1. clean Ru(0001) surface, reaction Ru(chd)(CO)3 → C9H7O3Ru* + H* (by C-H scission; Ru(chd)(CO)3 = tricarbonyl(1,3-cyclohexadiene)ruthenium) at a full inhibitor layer of acetylacetone (enol) (bound by Hacac → C5H7O2* + ½ H2; 2.5 per nm²), less one molecule per cell,, cell footprint 1.57 nm²: r2SCAN+rVV10 reacting C-H distance at the transition state 1.46 Å, reacting H-Ru distance at the transition state 1.80 Å, reacting C-Ru distance at the transition state 2.21 Å